DFT results

crystal & space group & system & theory & calculated energy band gap [eV] \\
\hline
Ni2AlSiGe2 & P1 & - & r²SCAN & 0.00 \\
BaPtRuGe2 & #119 & - & TM & 0.00 \\
SrNiSn & #12 & - & r²SCAN & 0.00 \\
CsRb3Pt2Bi2Sb2 & #38 & (1,1) superlattice & PBE0 & 1.66 \\